Calculated properties

According to r²SCAN with HSE06's shift, amorphous Hf18.8La8.3Zr4.2Si3.5O65.3 (remark: a learned potential made the glass) has a theoretical Tauc gap energy E_T of 5.44 eV and a refractive index (633 nm) of 2.038. According to r²SCAN with HSE06's shift, amorphous Si31.1Ba2.2Al1.9B1.9O49.1N13.9 (remark: a learned potential made the glass) has a theoretical Tauc gap energy E_T of 5.65 eV and a refractive index (633 nm) of 1.611. At the r²SCAN with HSE06's shift level, amorphous Sc18.6Hf14.5Al4.1O62.9 (remark: a learned potential made the glass) shows a theoretical Tauc gap energy E_T of 5.46 eV and a refractive index (633 nm) of 2.079. According to r²SCAN with HSE06's shift, amorphous Si70B16Mg14 oxynitride with 22% N (remark: a learned potential made the glass) has a theoretical Tauc gap energy E_T of 5.84 eV and a refractive index (633 nm) of 1.612. At the r²SCAN with HSE06's shift level, amorphous Al14Y14Si13.1O40.7N18.3 (remark: a learned potential made the glass) shows a theoretical Tauc gap energy E_T of 4.70 eV and a refractive index (633 nm) of 1.885. At the r²SCAN with HSE06's shift level, amorphous Sn20.9Mg7.2In5.8W2.2O64 (remark: a learned potential made the glass) shows a theoretical Tauc gap energy E_T of 2.95 eV and a refractive index (633 nm) of 2.013. According to r²SCAN with HSE06's shift, amorphous Zr31.4Lu2.4O66.3 (remark: a learned potential made the glass) has a theoretical Tauc gap energy E_T of 5.04 eV and a refractive index (633 nm) of 2.214. According to r²SCAN with HSE06's shift, amorphous germanium-arsenic-selenium (21 at.% Ge, 42 at.% As and 37 at.% Se) (remark: a learned potential made the glass; this method failed a lab check: Tauc gap, between like materials) has a theoretical Tauc gap energy E_T of 1.13 eV. According to r²SCAN with HSE06's shift, amorphous Al32.1Si6.6O61.3 (remark: a learned potential made the glass) has a theoretical Tauc gap energy E_T of 5.79 eV and a refractive index (633 nm) of 1.645. According to r²SCAN with HSE06's shift, amorphous Hf28.7Al4.5La4.1O47.7N15.1 (remark: a learned potential made the glass) has a theoretical Tauc gap energy E_T of 3.94 eV and a refractive index (633 nm) of 2.232. At the r²SCAN with HSE06's shift level, amorphous Al64Sr22Hf7Si7 oxide (remark: a learned potential made the glass) shows a theoretical Tauc gap energy E_T of 5.75 eV and a refractive index (633 nm) of 1.691. According to r²SCAN with HSE06's shift, amorphous Si67Mg20Al13 oxide (remark: a learned potential made the glass) has a theoretical Tauc gap energy E_T of 6.28 eV and a refractive index (633 nm) of 1.509. At the r²SCAN with HSE06's shift level, amorphous germanium-arsenic-tellurium-selenium (23 at.% Ge, 18 at.% As, 18 at.% Te and 41 at.% Se) (remark: a learned potential made the glass; this method failed a lab check: Tauc gap, between like materials) shows a theoretical Tauc gap energy E_T of 1.15 eV. According to r²SCAN with HSE06's shift, amorphous Si21.5Ba13B3.8O61.7 (remark: a learned potential made the glass) has a theoretical Tauc gap energy E_T of 6.10 eV and a refractive index (633 nm) of 1.615. At the r²SCAN with HSE06's shift level, amorphous Si30.4Ca13.7O19N36.9 (remark: a learned potential made the glass) shows a theoretical Tauc gap energy E_T of 4.97 eV and a refractive index (633 nm) of 1.902. According to r²SCAN with HSE06's shift, amorphous Si31.7Ca2.4O65.9 (remark: a learned potential made the glass) has a theoretical Tauc gap energy E_T of 7.23 eV and a refractive index (633 nm) of 1.492. At the r²SCAN with HSE06's shift level, amorphous Si19.9Y13.2Al6.8O40.9N19.2 (remark: a learned potential made the glass) shows a theoretical Tauc gap energy E_T of 4.61 eV and a refractive index (633 nm) of 1.866. At the r²SCAN with HSE06's shift level, amorphous Zr13.5Si9.2Hf7.6Ta2.6O67.1 (remark: a learned potential made the glass) shows a theoretical Tauc gap energy E_T of 5.33 eV and a refractive index (633 nm) of 1.942. At the r²SCAN with HSE06's shift level, amorphous Al31.8Si6B2O55.4N4.8 (remark: a learned potential made the glass) shows a theoretical Tauc gap energy E_T of 5.58 eV and a refractive index (633 nm) of 1.698. At the r²SCAN with HSE06's shift level, amorphous tin-arsenic-tellurium-selenium (6 at.% Sn, 30 at.% As, 16 at.% Te and 48 at.% Se) (remark: a learned potential made the glass; this method failed a lab check: Tauc gap, between like materials) shows a theoretical Tauc gap energy E_T of 1.20 eV. According to r²SCAN with HSE06's shift, amorphous Al79Si13Hf8 oxynitride with 26% N (remark: a learned potential made the glass) has a theoretical Tauc gap energy E_T of 4.87 eV and a refractive index (633 nm) of 1.830. At the r²SCAN with HSE06's shift level, amorphous Hf42Si30Al28 oxynitride with 14% N (remark: a learned potential made the glass) shows a theoretical Tauc gap energy E_T of 4.63 eV and a refractive index (633 nm) of 1.883. At the r²SCAN with HSE06's shift level, amorphous Ta16Ti6.4Ge6.1Hf2.1O69.3 (remark: a learned potential made the glass) shows a theoretical Tauc gap energy E_T of 4.50 eV and a refractive index (633 nm) of 2.081. At the r²SCAN with HSE06's shift level, amorphous Al34Zr24Ti22Si20 oxide (remark: a learned potential made the glass) shows a theoretical Tauc gap energy E_T of 4.64 eV and a refractive index (633 nm) of 1.905.